First-principles data

When an O atom (bonded to 3 In and 1 Zn; 3.80 Å from the defect) at an O vacancy holding one H (charge -1; as H on metal; the missing O was bonded to 4 In; nearest metals In at 1.9 Å, In at 2.0 Å, In at 2.5 Å, In at 2.7 Å and Ga at 3.6 Å) in amorphous InGaZnO4 of low density (5.53 g/cm³) is calculated with r2SCAN (remark: not checked against measurements; a learned potential made the glass; metals trap two of the electrons, and in HSE06 such forms are almost never as stable as charge +1; includes a lasting rearrangement of the glass; without the cell's charged background, about 0.2 eV higher per unit of positive charge; with the core hole its sign may differ), the initial-state chemical shift of the O 1s binding energy from its mean in the defect-free film is -0.37 eV and the initial-state contribution to the O 1s binding energy shift, referenced to the same atom with no defect present is 0.00 eV.